Simulation summary

HSEsol gives a 2D sheet of Ge<sub>3</sub>PbSe<sub>8</sub>Sn<sub>4</sub> (remark: doubtful) a conduction band minimum below the vacuum level of 3.40 eV. HSE06+D3(BJ) predicts that a 2D sheet of Bi<sub>2</sub>OS<sub>2</sub> has a conduction band minimum below the vacuum level of 3.09 eV. rSCAN gives a sheet of BiSbSeTe2 in C2/m (1 layer) a conduction band minimum below the vacuum level of 4.32 eV. As measured, HfO2 (phase not stated) has an electron affinity of 2.5 eV. r2SCAN gives the (100) surface of anatase HfO<sub>2</sub> in I4<sub>1</sub>/amd, #141 (slab thickness = 4.0 Å) a conduction band minimum below the vacuum level of 2.58 eV. r2SCAN gives a 2D sheet of BaBiFS<sub>2</sub> a conduction band minimum below the vacuum level of 4.29 eV. In the lab, AlAs (F-43m) shows an electron affinity of 3.5 eV (300 K). r2SCAN predicts that the (110) surface of B3 AlAs (slab thickness = 6.0 Å) has a conduction band minimum below the vacuum level of 4.98 eV. HSE06@PBE gives the (001) surface of Ruddlesden-Popper Ba<sub>2</sub>O<sub>4</sub>Sn (slab thickness = 6.6 Å) a conduction band minimum below the vacuum level of 1.14 eV. PBE0@PBE predicts that a (110)-oriented film of BaTe (≈10-Å-thick layer) has a conduction band minimum below the vacuum level of 1.92 eV. As measured, TiO2 (rutile, P42/mnm) has an electron affinity of 3.9 eV (approximate). PBEsol predicts that the (100) surface of rutile TiO2 in P42/mnm (9.2 Å film) has a conduction band minimum below the vacuum level of 5.25 eV. PBEsol gives the (001) surface of scheelite-type YVO4 in I41/a (5.6 Å film) a conduction band minimum below the vacuum level of 4.14 eV. In experiments on Nb2O5 (phase not stated), the electron affinity is 4.25 eV. HSE06@PBE gives the (110) surface of R-Nb<sub>2</sub>O<sub>5</sub> (slab thickness = 7.3 Å) a conduction band minimum below the vacuum level of 3.36 eV. PW91 predicts that the (010) surface of ordered Rb<sub>0.5</sub>K<sub>0.5</sub>CuO<sub>2</sub> in Amm2, #38 (slab thickness = 9.4 Å) has a conduction band minimum below the vacuum level of 3.16 eV.